Simulation summary

crystal; space group; functional; result
La5Ge3Se; P6_3/mcm; r2SCAN; net magnetization 0.11 μ_B/atom
SrCa2RhO6; P2_1/c; r2SCAN; elastic stiffness C46 -2.3 GPa
AgZnPdF6; C2/c; r2SCAN; "effective mass of holes in a direction inclined at 17° to [101] 1.9 m₀; effective mass of holes in a direction inclined at 16° to [10−1] 5.9 m₀; hole mass along the b-axis 16 m₀"
LaAcBiN; P4/nmm; r²SCAN+rVV10; "absolute value of eQV_zz/h at the nitrogen nucleus 0.587 MHz; highest zero-field quadrupole resonance frequency of the N nuclei 0.440 MHz"
TiIrCuAl; F-43m; r2SCAN; B0 196 GPa
Sc2AgSi2; P4/mbm; r2SCAN; "Si–Si nearest-neighbor distance 2.34 Å; NN Ag–Si separation 2.64 Å; NN Sc–Si separation 2.77 Å"
fcc Fe23B6; -; r2SCAN; "mean Fe Bader volume 10.9 Å³; mean B Bader volume 8.8 Å³"
Pt9InGa2; P4/mmm; r2SCAN; "CIE 1976 lightness 84; a* -2; CIELAB yellow-blue coordinate b* -1; C* (CIELAB color) 3"
Tl6MgI2Br6; Fm-3m; r²SCAN+rVV10; normalized first moment of the occupied Br 4p projected density of states about the VBM -1.95 eV
ZnInMoF6; P312; r²SCAN + spin-orbit coupling; magnetic polarization J (spin only) 0.23 T
KNaAgP; P2_1/m; r²SCAN+rVV10; "hole mass along the b-axis 0.28 m₀; hole effective mass at 16° from the c* axis 1.5 m₀; valence-band hole effective mass at an angle of 16° to a 2.8 m₀"
LaScNi2Ge2; P-3m1; r2SCAN; "reflectivity at 450 nm 44 %; reflectivity at 550 nm 41 %; reflectivity at 633 nm 43 %; reflectivity at 650 nm 44 %"